Simulation summary

Pb₃Sn₃S₃Te₂Se in Cm, No. 8 by PBEsol -> ρ 7.081 g/cm3, avg. NN distance rNN 2.899 Å, length of lattice vector a 7.405 Å, b lattice parameter 12.82 Å, lattice constant c 7.392 Å, lattice angle β of the conventional cell 109.8 deg
ordered Al₀.₅In₀.₅P₃O₉ in P1, No. 1 by PBE -> ρ 3.023 g/cm3, avg. NN distance rNN 1.559 Å, length of lattice vector a 6.540 Å, b lattice parameter 7.435 Å, lattice constant c 8.397 Å, mean interatomic distance between indium and its 6 nearest neighbouring atoms 2.156 Å